Computed values

PET-OMat-S (machine-learned potential) run on hexagonal AlC2TaTi2 (space group #194) finished: minimum optical phonon frequency ω_min at the Γ point (imaginary modes negative) = 53.98 1/cm
SevenNet-l3i5 (machine-learned potential) run on trigonal EuSb2Si (space group #156) (remark: doubtful: it relaxed to a cell whose proportions differ from the given one's by over 8%) finished: incompressibility = 28 GPa
PET-OMat-S (machine-learned potential) run on tetragonal ordered Sn0.5Si0.5S2 (space group #82) finished: average volume per atom = 27.0 Å3/atom
MACE-MPA-0 (machine-learned potential) run on rhombohedral Li2MnO8Ta3 (space group #160) finished: C44 = 15.24 GPa, Poisson's ratio (Voigt–Reuss–Hill average) = 0.356, speed of sound (longitudinal, polycrystalline) = 4.230 km s⁻¹, aggregate shear-wave velocity V_S = 2.001 km s⁻¹, Debye temperature from elastic wave velocities = 292.9 K
PBE0@PBE run on rhombohedral ordered Cd0.5Zn0.5Te (space group #160), external pressure of 0.5 GPa finished: calculated direct band gap = 2.076 eV
PBEsol run on CdHgPBr (space group Pmm2), +1.5% uniaxial strain along [010], other dimensions held finished: E(ε) − E(0) = 1.965 meV atom⁻¹, longitudinal stress in uniaxial tension (+) or compression (−) = 1.558 GPa
PBE run on orthorhombic Fe2La3NiZn (space group #38) finished: average volume per atom = 21.7 Å3/atom
r2SCAN+rVV10 run on tetragonal Al2Ru (space group #139) finished: average volume per atom = 13.7 Å3/atom